{"compound": "tetragonal YSc3In3N7", "space_group": "I4mm, No. 107", "method": "MACE-MPA-0 (machine-learned potential)", "formation energy from the elements [eV/atom]": -0.92}
{"compound": "cubic tetrairon nitride (Fe4N)", "space_group": "P-43m, No. 215", "lab value": "Fe4N (E2_1 cubic, Pm-3m): ordered moment 2.01 μB (for Fe, 3c site)", "method": "PBEsol", "near-Fermi-level density of states (DOS, window half-width ≈ 0.2 eV) [states/eV per atom]": 1.312, "spin polarisation in the vicinity of the Fermi level [%]": -40.52, "largest on-site spin moment [Bohr magnetons]": 2.079}
{"compound": "rutile SnO2", "space_group": "P42/mnm", "method": "LDA", "lowest zone-center optical phonon frequency (negative if imaginary) [cm⁻¹]": 58.73}
{"compound": "trigonal CdHgZn6S8", "space_group": "P3m1, No. 156", "system": "applied [11-20]–[1-100] shear of +4.5%", "method": "PET-OMAD-S (machine-learned potential)", "strain-induced change in total energy [meV per atom]": 3.393, "shear stress component [GPa]": 1.180}
{"compound": "rhombohedral Sc2InAlO6", "space_group": "R3, No. 146", "method": "r²SCAN", "m_e* [m0]": 0.51}
{"compound": "tetragonal In5GaP6", "space_group": "P-4m2, No. 115", "system": "+2% uniaxial deformation along [001]", "method": "PBEsol", "length of lattice vector a [Å]": 4.072, "unit cell dimension c [Å]": 17.77, "D_calc [g/cm³]": 4.677, "average nearest-neighbor distance [Å]": 2.507, "minimum distance from Ga to its nearest neighbors [Å]": 2.411, "maximum distance from Ga to its first-shell neighbors [Å]": 2.411}
{"compound": "trigonal GeBi4Te7", "space_group": "P-3m1, No. 164", "system": "+3.6% uniaxial deformation along [11-20]", "lab value": "unstrained GeBi4Te7 (GeSb4Te7 type, trigonal, P-3m1): a = 4.36 Å; unstrained GeBi4Te7 (trigonal, P-3m1): density 7.638 g/cm³ (from X-ray cell)", "method": "rev-vdW-DF2", "length of lattice vector a [Å]": 4.403, "unit cell dimension c [Å]": 23.62, "D_calc [g/cm³]": 7.388, "average nearest-neighbor distance [Å]": 3.081, "minimum distance from Te to its nearest neighbors [Å]": 3.020, "maximum distance from Te to its first-shell neighbors [Å]": 3.295}
{"compound": "cadmium telluride (CdTe)", "system": "applied [110]–[001] shear of +4.5%", "method": "PBEsol", "average nearest-neighbor distance [Å]": 2.801, "minimum distance from Cd to its nearest neighbors [Å]": 2.801, "maximum distance from Cd to its first-shell neighbors [Å]": 2.824}
{"compound": "B2 CoGa", "space_group": "Pm-3m, No. 221", "system": "-1.2% uniaxial deformation along [110]", "method": "WC", "theoretical energy band gap [eV]": 0.00}
{"compound": "Ba2ZrTiO6", "space_group": "Fm-3m", "method": "AM05", "m_h* (harmonic average over directions) [m0]": 1.145}
{"compound": "GaBNSb", "space_group": "P3m1", "method": "MACE-MPA-0 (machine-learned potential)", "lowest zone-center optical phonon frequency (negative if imaginary) [cm⁻¹]": 74.02}
{"compound": "orthorhombic PbSiCSn", "space_group": "Pmm2, No. 25", "method": "rev-vdW-DF2", "volume [Å³/atom]": 22.7}